Computed values

* reduced-density amorphous InGaZnO4 (ρ = 4.75 g cm⁻³), Ga atom (neighbours O at 1.89, 1.89 and 1.91 Å; H at 1.56 Å; nearest metal Ga at 2.78 Å; 1.56 Å from the defect) at an O vacancy holding one H (charge 0; as H on metal; the missing O was bonded to 1 Ga and 2 Zn; nearest metals Ga at 1.7 Å, Zn at 2.8 Å, Zn at 2.8 Å, In at 3.0 Å and In at 3.6 Å): DFT (r2SCAN) (remark: not checked against measurements; a learned potential made the glass; this method's Ga and In couplings were 30 to 70% too small in two measured radicals; the isotropic part lacks core polarization; this form is never the stable one in HSE06) isotropic component of the ⁶⁹Ga hyperfine coupling tensor 16.4 MHz, smallest-magnitude principal component of the ⁶⁹Ga HFC tensor 14.1 MHz, principal value of A(⁶⁹Ga) with the second-largest magnitude 14.4 MHz, gallium-69 principal hyperfine parameter A of largest magnitude 20.6 MHz
* a-In–Ga–Zn–O with cation ratio In:Ga:Zn = 1:4:1, Ga atom (neighbours O at 1.86, 1.88, 1.90, 2.05 and 2.10 Å; nearest metal Zn at 3.08 Å; 4.56 Å from the defect) at an O vacancy with one H 3.7 Å away (charge 0; as H on metal; the missing O was bonded to 3 Ga; the metals nearest to the vacant site are Ga at 1.5 Å, Zn at 2.1 Å, Ga at 2.6 Å, Ga at 3.1 Å and In at 4.0 Å): HSE06 on r²SCAN geometries (remark: not checked against measurements; a learned potential made the glass; this method's Ga and In couplings were 30 to 70% too small in two measured radicals; the isotropic part lacks core polarization; this form is never the stable one in HSE06) isotropic component of the ⁶⁹Ga hyperfine coupling tensor 19.3 MHz, smallest-magnitude principal component of the ⁶⁹Ga HFC tensor 18.4 MHz, principal value of A(⁶⁹Ga) with the second-largest magnitude 18.9 MHz, gallium-69 principal hyperfine parameter A of largest magnitude 20.6 MHz